Computed values

We ran DFT-PBEsol on NbVB2 (space group Pmc21) and found that its lowest optical phonon at the zone centre (negative if imaginary) is 218.2 cm⁻¹, its electron-phonon coupling constant λ is 0.177 and its electrons' mean free path at 300 K is 14.15 nm. We ran vdW-DF3-opt2 on BaCu2O3 (space group Cmmm) and found that its volume is 15.0 Å³/atom. We ran DFT (r2SCAN) on TiGa (space group P4/mmm) (remark: doubtful) and found that its lattice constant c is 12.73 Å. We ran DFT (r2SCAN) on Al3NAs2 (space group I-4m2) (at p = 8 GPa) (remark: without LO-TO splitting) and found that its top optical phonon is 544 cm-1. When Cd4MgSeTe4 (space group I-4m2) is calculated with DFT-PBEsol, the elastic Debye temperature is 166.6 K. When K4H2SeSI2 (space group Pm) is calculated with DFT (r2SCAN), the density is 2.675 g/cm³, the mean distance to the nearest neighbour is 2.450 Å, the lattice constant a is 6.937 Å, the lattice constant b is 5.023 Å, the lattice constant c is 9.395 Å and the β of the conventional cell is 97.23 °. We ran DFT (r2SCAN) on CaGe (space group Cmcm) ((001)-plane biaxial strain: +3%) (remark: doubtful) and found that its mean Fermi velocity is 3.888 10⁵ m/s. We ran N12 on LuAuO2 (space group P6_3/mmc) and found that its lowest optical phonon at the zone centre (negative if imaginary) is 13.44 cm⁻¹. When Cu2AgAl3S6 (space group C2) is calculated with hybrid DFT (HSE06), the calculated band gap is 2.63 eV. We ran r2SCAN+D3(BJ)-ATM on Li5VO5 (space group C2/m) (remark: doubtful) and found that its hole mass (harmonic mean over directions) is 1.482 m_e. When SrMn2Sb2 (space group P-3m1) is calculated with hybrid DFT (HSE06) (remark: not the ground state; doubtful: it relaxed to a cell whose proportions differ from the given one's by over 8%), the lowest optical phonon at the zone centre (negative if imaginary) is 64.36 cm⁻¹. When Mo3Al2Si4 (space group C2) is calculated with DFT (r2SCAN), the lattice constant a is 4.683 Å, the lattice constant b is 8.152 Å, the lattice constant c is 6.543 Å, the density is 6.039 g/cm³, the mean distance to the nearest neighbour is 2.537 Å and the β of the conventional cell is 90.11 °. When HfSnS4 (space group P3m1) (+1.5% uniaxial deformation along [1-100]) is calculated with HSE06+D3, the mean transverse strain is -0.288 %. We ran PET-MAD-S 1.6 (machine-learned potential) on ordered CdS0.75Se0.25 (space group I4/mmm) and found that its energy of formation is -0.72 eV/atom. When lanthanum yttrium oxide (LaYO3) (space group P-3m1) is calculated with DFT (r2SCAN), the lowest optical phonon at the zone centre (negative if imaginary) is 71.68 cm⁻¹, the mean lattice thermal conductivity at 300 K is 3.070 W/(m K), the lattice thermal conductivity across the c axis at 300 K is 3.117 W/(m K), the lattice thermal conductivity along the c axis at 300 K is 2.977 W/(m K) and the mean lattice thermal conductivity at 300 K with a single isotope of each element is 3.071 W/(m K). When Ca2PtAuP2 (space group P-6m2) is calculated with SevenNet-0 (machine-learned potential), the shear modulus (Hill average) is 16.06 GPa, the Young's modulus (Hill average) is 44.96 GPa, the elastic constant C11 is 135.4 GPa, the elastic constant C12 is 110.6 GPa, the elastic constant C13 is 46.52 GPa and the elastic constant C33 is 72.83 GPa.